According to r²SCAN ΔSCF on r²SCAN+rVV10 geometries, a surface O atom (bonded to 2 Si, and to Ta of the adsorbate; 0.9 Å below the adsorbate-free surface's top heavy atom) beside intact adsorbed TaCl5 on amorphous SiO2 with a surface Si-CH3 density of 4.1 nm⁻² (adsorbed at an areal density of 0.69/nm²) (remark: its lab check passed, but had no case like this; one small patch, and a learned potential made the glass) has an EB(O 1s) (adsorbate-free surface E_vac = 0, calibrated to one experimental line) of 537.77 eV, an O 1s relative binding energy (substrate line set to zero) of 0.43 eV, an initial-state term of ΔEB(O 1s) relative to the substrate line of 0.81 eV and a final-state contribution to the O 1s core-level shift relative to the substrate peak of -0.38 eV.